Computed values

Within r2SCAN+rVV10, α-cristobalite SiO₂(101), reconstructed and bearing NH₂, with 1.2 HCl nm⁻² adsorbed (1.63 nm² surface cell) (remark: the surface is metastable, as it has a lower form) is found to have a pre-modification mean Bader charge of surface N that becomes bonded to 2 added H of -1.60 e and an average Bader charge on surface N atoms with 2 added H, after surface modification of -1.13 e.
Within r2SCAN+rVV10, a reorganized form of the bare monoclinic ZrO₂ (001) facet after HCl adsorption to a coverage of 2.8 nm⁻² (1.07 nm² surface cell) (remark: a rebuilt layer, which a real surface needn't reach) is found to have a pre-modification mean Bader charge of surface Zr that becomes bonded to 1 added Cl of 2.61 e, an average Bader charge on surface Zr atoms with 1 added Cl, after surface modification of 2.63 e, an avg. Zr-O back bond length, surface before modification, intact bonds, surface Zr with 1 added Cl of 2.102 Å and a dbb(Zr–O), mean over intact back bonds, after modification, surface Zr bonded to 1 added Cl of 2.131 Å.
Within r2SCAN+rVV10, the initially bare bixbyite Y₂O₃(111) surface at an adsorbed HBr coverage of 6.2 nm⁻² (1.94 nm² surface cell) (remark: a rebuilt layer, which a real surface needn't reach) is found to have a pre-modification mean Bader charge of surface O that becomes bonded to 1 added H of -1.45 e, an average Bader charge on surface O atoms with 1 added H, after surface modification of -1.38 e, an avg. O-Y back bond length, surface before modification, intact bonds, surface O with 1 added H of 2.199 Å and a dbb(O–Y), mean over intact back bonds, after modification, surface O bonded to 1 added H of 2.353 Å.
Within r2SCAN+rVV10, NiAl(110) slab, initially bare, with N surface coverage of 8.7 atoms per square nanometre (0.92 nm² surface cell) (remark: a rebuilt layer, which a real surface needn't reach) is found to have a pre-modification mean Bader charge of surface Al that becomes bonded to 2 added N of 1.51 e, an average Bader charge on surface Al atoms with 2 added N, after surface modification of 2.15 e, an avg. Al-Ni back bond length, surface before modification, intact bonds, surface Al with 2 added N of 2.515 Å and a dbb(Al–Ni), mean over intact back bonds, after modification, surface Al bonded to 2 added N of 2.546 Å.
hydroxylated α-Al2O3(1-102), with 4.1 terminal OH and 4.1 bridging OH per nm², after adsorbing 0.8 HCl per nm² (1.22 nm² surface cell) was studied in r2SCAN+rVV10 (remark: the starting surface has a lower form), where its pre-modification mean Bader charge of surface Al that becomes bonded to 1 added Cl equals 2.60 e, its average Bader charge on surface Al atoms with 1 added Cl, after surface modification equals 2.58 e, its avg. Al-O back bond length, surface before modification, intact bonds, surface Al with 1 added Cl equals 1.970 Å and its dbb(Al–O), mean over intact back bonds, after modification, surface Al bonded to 1 added Cl equals 1.931 Å.
initially bare NiSi(010), in the setting Pnma, whose b is the shortest axis, after adsorbing 7.1 O per nm² (1.13 nm² cell) was studied in r2SCAN+rVV10 (remark: a rebuilt layer, which a real surface needn't reach; the starting surface has a lower form), where its mean net Bader charge before modification, lifted surface Si atoms bonded to 3 added O atoms equals 0.47 e, its average Bader charge after modification on lifted surface Si bonded to 3 added O equals 2.72 e, its mean interatomic distance r(Si–Ni) in the unmodified structure for back bonds that remain intact when surface Si binds 3 added O and is lifted equals 2.246 Å and its d_avg of uncleaved silicon–nickel back bonds once the surface is modified (lifted surface Si carrying 3 added O) equals 2.307 Å.
initially bare tetragonal SrTiO3(001), TiO2-ended, after adsorbing 14.9 HCl per nm² (1.21 nm² cell) was studied in r2SCAN+rVV10 (remark: a rebuilt layer, which a real surface needn't reach), where its mean net Bader charge before modification, lifted surface Sr atoms bonded to 1 added Cl atoms equals 1.62 e, its average Bader charge after modification on lifted surface Sr bonded to 1 added Cl equals 1.71 e, its mean interatomic distance r(Sr–O) in the unmodified structure for back bonds that remain intact when surface Sr binds 1 added Cl and is lifted equals 2.681 Å and its d_avg of uncleaved strontium–oxygen back bonds once the surface is modified (lifted surface Sr carrying 1 added Cl) equals 2.642 Å.